Q: What does r2SCAN give for an O atom (neighbours Zn at 1.91 Å (which has 3 O), Zn at 1.93 Å (4 O), Zn at 2.07 Å (4 O), In at 2.24 Å (5 O); 2.7 Å from the defect) at an O vacancy (charge +1; the missing O was bonded to 2 In, 1 Ga and 1 Zn; nearest metals Ga at 1.9 Å, Zn at 2.0 Å, In at 2.2 Å, In at 2.3 Å and Ga at 3.7 Å) in amorphous InGaZnO4 (cooled at 270 K/ps) (remark: not checked against measurements; a learned potential made the glass; it may ionize in a larger cell; this form is never the stable one in HSE06)?
A: The ¹⁷O isotropic hyperfine coupling constant is -67.9 MHz, the oxygen-17 principal hyperfine parameter A of smallest magnitude is -63.1 MHz, the principal ¹⁷O hyperfine coupling constant of intermediate magnitude is -63.6 MHz and the largest-magnitude ¹⁷O A-tensor principal component is -77.1 MHz.